Calculated properties

| crystal | symmetry | theory | mean interband ε″ (800–2500 nm) |
|---|---|---|---|
| titanium niobium boride (TiNbB2) | Amm2, orthorhombic | r2SCAN | 18 |
| lithium cadmium oxide (Li2Cd5O5) | C2/m, monoclinic | r2SCAN | 4.6 |
| MnFe3 | I4/mmm | r2SCAN | 31 |
| calcium rhodium palladium boride (CaRh2PdB) | P4/mmm, tetragonal | r2SCAN | 20 |
| intermetallic SrHfZn4 | P6/mmm, hexagonal | r2SCAN | 19 |
| La10Si8N3 | P-62m, hexagonal | r2SCAN | 15 |
| barium palladium germanide (BaPd12Ge6) | R-3m, rhombohedral | r2SCAN | 32 |
| intermetallic Ho7Co6Sn23 | P-3m1, trigonal | r2SCAN | 43 |
| intermetallic SrRuSn4 | I4/mcm, tetragonal | r2SCAN | 23 |
| palladium tin germanide (Pd7SnGe2) | I4/mmm, tetragonal | r2SCAN | 31 |
| intermetallic Sr3Ga5 | Cmcm, orthorhombic | r2SCAN | 22 |
| intermetallic V5Ru6Rh | Immm, orthorhombic | r2SCAN | 57 |
| yttrium indium telluride (Y3In2Te6) | C2/m, monoclinic | r2SCAN+rVV10 | 2.6 |
| niobium platinum nitride (Nb3PtN) | Cmcm, orthorhombic | r2SCAN | 51 |
| LaRh6SiSb3 | P-6m2, hexagonal | r2SCAN | 23 |
| yttrium iridium silicide (YIr4Si2) | P4_2/mnm, tetragonal | r2SCAN | 22 |
| intermetallic SrY2Ga6 | P6/mmm, hexagonal | r2SCAN | 17 |
| intermetallic Zr2Co2Au | P4/mbm, tetragonal | r2SCAN | 33 |
| barium lanthanum manganese oxide (BaLa2Mn2O7) | I4/mmm, tetragonal | r2SCAN+U | 4.9 |
| lanthanum cobalt silicide (LaCo2Si4) | Pnma, orthorhombic | r2SCAN | 23 |
| Y4PdGe3 | Pmm2 | r2SCAN | 29 |
| barium magnesium palladium germanide (BaMgPdGe2) | I-4m2, tetragonal | r2SCAN | 18 |
| manganese cobalt silicide (MnCoSi) | P-62m, hexagonal | r2SCAN | 22 |
| Sc3AsP2 | P-3m1, trigonal | r2SCAN | 8.0 |